Computed values

Formula & System & Functional & Remark & Result \\
\hline
c-diindium trioxide & point defect $\mathrm{Se_{O}}$, net spin 1 μB at charge +1 and 0 μB at charge 0 & r2SCAN & one charge is never the lowest (negative U); the host also self-traps holes; such energies were too low in their lab check & vertical photoluminescence energy for hole capture at charge 0 0.09 eV \\
baddeleyite-type hafnium(IV) oxide & ($\mathrm{Ca_{Hf}}$ + $\mathrm{H_{i}}$) complex, net spin 1 μB at charge +2 and 0 μB at charge +1 & DD-r2SCAN & the same atoms are lower as another defect; such values missed their lab check & vertical emission energy for recombination of a conduction band electron with the defect in charge state +2 4.46 eV \\